Computed values

K₂Sr(O₂)₂ (Ibam, no. 72)
functional: DFT-r2SCAN
static dielectric constant: 8

SrLu2BeO5 (I4/mcm)
functional: DFT-r2SCAN
static dielectric constant: 18

LiBO₂ (Pna2₁, no. 33)
functional: DFT-HSE06
static dielectric constant: 7

KN₃ (R3̄m, no. 166)
functional: DFT-r2SCAN
static dielectric constant: 4
observed: KN3 (I4/mcm): static permittivity = 6.9

LiAl(CO₃)₂ (R3̄, no. 148)
functional: DFT-HSE06
static dielectric constant: 8

Lu₂Ti₂O₅Se₂ (I4/mmm, no. 139)
functional: DFT-r2SCAN
static dielectric constant: 37

Be₃O₂F₂ (Cmc2₁, no. 36)
functional: r2SCAN+rVV10
static dielectric constant: 5